- the gas-phase silylation Ru(Me-amd)2(CO)2 + SiH4 → Ru(Me-amd)(SiH3)(CO)2 + HMe-amd, HMe-amd: N,N'-dimethylacetamidine, Me-amd: N,N'-dimethylacetamidinate: transition-state theory with Eckart tunneling on PW6B95-D3(BJ)//ωB97X-D3(BJ) (remark: not checked against measurements) decadic logarithm of the reaction rate constant in cm³ per molecule per second at 100 °C in the high-pressure limit -23.4, decadic logarithm of the reaction rate constant in cm³ per molecule per second at 200 °C in the high-pressure limit -21.5, decadic logarithm of the reaction rate constant in cm³ per molecule per second at 300 °C in the high-pressure limit -20.2, decadic logarithm of the reaction rate constant in cm³ per molecule per second at 400 °C in the high-pressure limit -19.2
- slab model of the monoclinic Hf0.5Zr0.5O2 (111) surface (P21/c, free-standing, 5 cation layers), Hf and Zr in alternate planes, with 1 × (3 O replaced by 2 N) on each face per 49 Å² cell: r2SCAN+rVV10 (remark: not checked against measurements) average bond length of 4-fold coordinated O at the surface with the higher vacuum level 2.22 Å, average partial charge (Bader) of O with cation coordination number 4 at the higher-vacuum-level termination -1.37 e
- low-density non-crystalline InGaZnO4 (mass density 5.53 g/cm³), Zn atom (bonded to 4 O at 1.91 to 2.20 Å), defect-free, quenched sample 4: r2SCAN (remark: such values missed their lab check; a learned potential made the glass) ⁶⁷Zn quadrupolar coupling constant C_Q -38.2 MHz, quadrupole asymmetry parameter η 0.88
- antipolar orthorhombic (Pbca) HfO2 with Y on 6.25% of the cation sites, Ti on 3.12% of the cation sites and compensating vacancies on 1.56% of the O sites, stress-free, one quasi-random Hf29Y2TiO63 cell: PBEsol (remark: not checked against measurements) shortest pseudocubic lattice parameter 5.018 Å, intermediate pseudocubic lattice constant 5.050 Å, longest pseudocubic lattice parameter 5.226 Å